Computed values

DFT-r2SCAN gives Co7Pd3Ni2 [Amm2] an electronic density of states near the Fermi level (within about 0.4 eV) of 0.895 states/eV per atom, a spin polarisation of the electronic states near the Fermi level of -69.88 % and a largest local magnetic moment (spin contribution) of 2.029 μ_B.